Simulation summary

Crystal & Space group & Case & Functional & Remark & Orientationally averaged unscreened plasma frequency [eV] & Basal-plane Drude plasma energy ħω_p [eV] & Drude plasma energy ħω_p along the c axis [eV] & ρλ figure of merit for c-axis transport [10⁻¹⁶ Ω m²] \\
\hline
PYZn & P-6m2 & constrained to the YCuP lattice & r2SCAN meta-GGA & doubtful & 1.991 & 2.055 & 1.857 & 69.29 \\